First-principles data

crystal	case	method	remark	result
(O2)_i in amorphous In–Ga–Zn–O (In:Ga:Zn = 3:2:1)	for E_F at the CB minimum and a reservoir of O2 gas, at the edge of a void where it settles at charge 0 as triplet O2 with a 2.50 Å O–In bond, the remaining O having zero metal coordination	r2SCAN	a learned potential made the glass; not checked against measurements, and a related check on crystals missed; without dispersion; one site in one model	formation energy in charge state 0 1.24 eV; formation energy in charge state -1 0.33 eV; formation energy in charge state -2 0.08 eV
Ir(CH3)(CO)3 adsorbed on the Al/Ir-terminated IrAl(110) surface	-	optB88-vdW//rev-vdW-DF2	the same calculation in rev-vdW-DF2 missed its lab check; some starts fell apart, so it may be short-lived	reaction energy to form it from solid iridium and gaseous CH4, H2O and H2 4.03 eV
BH/Rh(111) adsorption system	-	r²SCAN+rVV10//rev-vdW-DF2	the same calculation in rev-vdW-DF2 missed its lab check; the slab's lower magnetic state isn't used	formation energy ΔE_f with respect to gaseous BH3 and H2 -2.10 eV
substitutional N at the O site in amorphous Ga2O3	at an O site with original Ga–O bond lengths of 1.81, 1.87 and 1.92 Å, E_F at the CBM, referenced to ½N2 and ½O2	HSE06	a learned potential made the glass; not checked against measurements, and a related check on crystals missed; a single hole may be bound too weakly; one site in one model	formation energy in charge state 0 4.90 eV
CHC adsorbed on Si-terminated MnP-type RhSi(011) (axes b < a < c)	-	optB88-vdW//rev-vdW-DF2	the same calculation in rev-vdW-DF2 missed its lab check	formation energy ΔE_f with respect to gaseous CH4 and H2 3.35 eV
SiF(CH3)2/W(110) adsorption system	-	rev-vdW-DF2	this method missed its lab check	formation energy referenced to gas-phase CH4, SiH4, HF and H2 -2.07 eV
interstitial Cl in amorphous Ga-Zn oxide (Ga:Zn = 5:1)	at a site where it rests at charge -1 as a chloride ion, with Cl bonded to Ga at 2.38 Å, Ga at 2.44 Å, Zn at 2.82 Å, Fermi level at the conduction band minimum, against ½Cl2	HSE06 (relaxed in HSE06)	a learned potential made the glass; not checked against measurements; one site in one model	formation energy in charge state -1 -1.35 eV
CHCCHCHCHC/Ir(111) adsorption system	-	r²SCAN+rVV10//rev-vdW-DF2	the same calculation in rev-vdW-DF2 missed its lab check	formation energy ΔE_f with respect to gaseous CH4 and H2 5.74 eV
RuO on Ru(0001) with 3.9 preadsorbed CO per nm²	1.02 nm² of surface per periodic cell	rev-vdW-DF2	this method missed its lab check on clean surfaces	energy of formation from Ru(s), H2O(g) and H2(g) 1.19 eV; adsorption energy penalty vs. the clean surface (positive = weaker binding) -0.03 eV
Mo(CH3)Cl4/Mo(321) adsorption system	-	r²SCAN+rVV10//rev-vdW-DF2	the same calculation in rev-vdW-DF2 missed its lab check; some starts fell apart, so it may be short-lived	reaction energy to form it from solid molybdenum and gaseous CH4, HCl and H2 -6.14 eV
AlBrI3 adsorbed on the Al/Sc-terminated Al3Sc(111) surface	-	optB88-vdW//rev-vdW-DF2	the same calculation in rev-vdW-DF2 missed its lab check; some starts fell apart, so it may be short-lived	reaction energy to form it from solid aluminum and gaseous HBr, HI and H2 -6.62 eV
near-interfacial H_i defect in an a-Al2O3/a-InGa3Zn2O8 stack	1.9 Å inside a-Al2O3 from interface 1, coordinated by 1 O (q = +1) or 1 Ga (q = -1), E_F = E_V of a-InGa3Zn2O8, H2 molecule reference	HSE06	one site in one model; its depth differs with its charge; not checked against measurements	defect formation energy in charge state -1 4.10 eV
Ta((CH3)3CN)(HN(CH3)2)(N(CH3)2)2(NH2) adsorbed on N-terminated ε-TaN(10-11)	-	rev-vdW-DF2	this method missed its lab check	reaction energy to form it from solid tantalum and gaseous CH4, NH3 and H2 3.02 eV
SiBr on Si-terminated C54 TiSi2(111) with 17.6 preadsorbed Si atoms per nm²	1.36 nm² of surface per periodic cell	RPBE//rev-vdW-DF2	the same calculation in rev-vdW-DF2 missed its lab check on clean surfaces; the surface itself rearranges; the layer rearranges into a lower form than its reference; the layer has a lower arrangement that the search missed; the search may have missed a lower arrangement of the layer	formation energy taking SiH4(g), HBr(g) and H2(g) as reference states -1.24 eV; adsorption energy penalty vs. the clean surface (positive = weaker binding) -0.73 eV
near-interfacial H_i defect in an a-Hf0.5Zr0.5O2/a-SiO2 stack	1.3 Å inside a-SiO2 from interface 1, coordinated by 1 O (q = +1) or 1 Si (q = -1), E_F = E_V of a-Hf0.5Zr0.5O2, H2 molecule reference	HISS	one site in one model; not checked against measurements	defect formation energy in charge state +1 -3.92 eV
CH2CHCC adsorbed on the Al/Rh-terminated RhAl(110) surface	-	rev-vdW-DF2	this method missed its lab check	formation energy ΔE_f with respect to gaseous CH4 and H2 5.44 eV